GAM run on tetragonal Hf4CuAg3Ge8 (I-42m) finished: electronic density of states near the Fermi level (within about 0.4 eV) = 0.359 states/eV per atom
r²SCAN run on WPt6Ag (P4/mmm), Mg substituting for Ag, 1 in 4 finished: cell parameter a = 3.974 Å, c = 7.797 Å, mean distance between the dopant and its 12 nearest neighbours = 2.806 Å, ΔV_atom/V_atom = -0.292 %
MACE-MPA-0 (machine-learned potential) run on orthorhombic ZrTiPt2Si2 (Pmc21), (010) surface plane, 7.4 Å slab finished: surface energy γ = 2.04 J/m2
optB88-vdW run on cubic Sr3AlO (Pm-3m), neutral vacancy on the O sublattice, 40 atoms/cell finished: electronic density of states near the Fermi level (within about 0.4 eV) = 0.729 states/eV per atom
GGA-PBEsol run on tetragonal Sr8Pd5Au (I-4), K-for-Sr substitution (next to 1 Au and 2 Pd), 1-in-16 replacement (remark: doubtful) finished: substitutional energy = 1.09 eV
GGA-PBEsol run on monoclinic CaLaAgTe3 (P21/m), (001) surface plane, 9.5 Å slab finished: EA = 4.04 eV
PET-OMat-S (machine-learned potential) run on ScHfIr2 (Cmmm) finished: atomic volume = 17.3 Å³/atom
GGA-PBEsol run on tetragonal FeCo5Ni2 (I4/mmm), (100) surface plane, 8.7 Å slab finished: surface energy γ = 2.87 J/m2
LDA run on orthorhombic TiTaAl4 (Cmcm) finished: electronic density of states near the Fermi level (within about 0.4 eV) = 0.451 states/eV per atom
GGA-PBEsol run on rhombohedral RbBrF2 (R-3m), (11-20) surface plane, 6.8 Å slab finished: EA = 2.99 eV
r²SCAN run on ScZrP2 (R-3m), Hf substituting for Zr, 1 in 7 finished: electronic density of states near the Fermi level (within about 0.4 eV) = 0.349 states/eV per atom
GGA-PBEsol run on tetragonal MnFeCoNi (I-4m2) finished: magnetization M = 0.99 Bohr magnetons per atom [observed: MnFeCoNi (fcc, Fm-3m): saturation moment per atom 0.19 μB (as-cast, not at 0 K)]
MACE-MPA-0 (machine-learned potential) run on hexagonal Y3NiIn2Ga3 (P-62m) finished: atomic volume = 21.8 Å³/atom
HSE run on monoclinic Cd2OS (Cm), neutral vacancy on the S sublattice (site 1 of 2), 32 atoms/cell finished: calculated largest energy gap near the Fermi level = 1.623 eV, calculated energy separation between the highest filled and lowest empty states = 1.623 eV
HSE run on trigonal ordered Rb0.5K2.5P (P3m1), (11-20) surface plane, 5.7 Å slab finished: calculated E_gap = 0.41 eV
PET-OMat-S (machine-learned potential) run on BaCaZnBi2 (Cmc21) finished: atomic volume = 34.1 Å³/atom
HSE run on triclinic In3Ga3P2Sb3As (P1) finished: calculated E_gap = 0.46 eV
r²SCAN run on IrPd3Ni4Si8 (Cm), neutral Ni vacancy (site 2 of 3), 32-atom cell, from the pure elements finished: formation enthalpy = 2.11 eV
GGA-PBEsol run on TaMnTe2, neutral vacancy on the Te sublattice (4-fold site) in a sheet, 32 atoms/cell finished: electronic density of states near the Fermi level (within about 0.4 eV) = 0.681 states/eV per atom, DOS spin polarization near E_F = 6.44 %, total magnetic moment per cell = 2.864 μB, maximum atom-resolved spin moment = 2.212 μB
r2SCAN-L run on orthorhombic Pd8Ga2Ge (Immm) finished: calculated E_gap = 0.00 eV
LDA run on Fe14AlSi (P4/mmm) finished: electronic density of states near the Fermi level (within about 0.4 eV) = 1.126 states/eV per atom, DOS spin polarization near E_F = 7.74 %, maximum atom-resolved spin moment = 2.335 μB
HSE run on monoclinic MgPb4Se5 (C2/m), neutral Mg on the Pb site (site 1 of 2), 30 atoms/cell finished: average outward breathing displacement of the defect's nearest neighbours = -0.218 Å, largest atomic shift in the host crystal = 0.223 Å
HSE run on monoclinic manganese tetrachloride (MnCl4) (P2/c), neutral Cl self-interstitial, Cl-rich case, periodic cell with 30 atoms (remark: doubtful: it includes the strain energy of another functional's geometry) finished: formation enthalpy = 0.54 eV
r2SCAN+SOC run on trigonal NbW3Mo2C3 (P3m1), neutral C self-interstitial, 36 atoms/cell finished: electronic density of states near the Fermi level (within about 0.4 eV) = 0.442 states/eV per atom
r²SCAN run on Y2Pt4GeSi3 (P-4m2), neutral Y-on-Pt antisite (site 1 of 3), 30-atom cell, from the pure elements finished: formation enthalpy = 1.87 eV
HSE run on monoclinic InGa4Al3N8 (Cm), neutral vacancy on the Al sublattice (site 2 of 3), 32-atom supercell, referenced to the pure elements finished: formation enthalpy = 9.48 eV
LDA run on YPt3As (I4mm) finished: calculated E_gap = 0.00 eV
GGA-PBEsol run on tetragonal Sc4ZrCu (P4/mmm) finished: electronic density of states near the Fermi level (within about 0.4 eV) = 1.336 states/eV per atom
r²SCAN run on trigonal CdZn2Se2Te (P3m1) finished: cell parameter a = 4.220 Å, c = 10.36 Å
mTASK run on orthorhombic GaAlAsSb (Pmm2), (010) surface plane, 10.5 Å slab finished: ionization potential (IP) = 4.82 eV
rev-vdW-DF2 run on monoclinic ordered MoSe0.5S1.5 (Pm), two-dimensional structure, 1 layer thick (remark: doubtful) finished: EA = 4.50 eV
PBEsol+DMFT run on rhombohedral Ag2Cr3TaS8 (R-3m), neutral vacancy on the Ag sublattice, 28 atoms/cell finished: largest long-lived d-shell local moment in the paramagnetic state = 3.049 μB, max. d-shell μ_inst = 3.289 μB